ZnGaAl2SiN5 in P21, (10-3) surface plane
functional: DFT-r2SCAN
surface energy: 2.04 J/m2